Q: What does RPBE give for IrBe [Pm-3m]?
A: The hydrogen adsorption energy calculated with the RPBE functional is -0.53 eV.

Q: What does RPBE give for the (100) surface of Ti5NbC3 [C2/m]?
A: The hydrogen adsorption energy calculated with the RPBE functional is -1.22 eV, the nitrogen adsorption energy calculated with the RPBE functional is -2.24 eV and the ΔE_H* − ΔE_N* (RPBE) is 1.018 eV.

Task: estimate the RPBE result for the (0 1 0) S2 Te1 Zn3 surface [Cc].
Answer: hydrogen adsorption energy calculated with the RPBE functional 1.63 eV

Task: estimate the RPBE result for the (001) surface of Nb3Te2 [I4/mmm].
Answer: hydrogen adsorption energy calculated with the RPBE functional 0.29 eV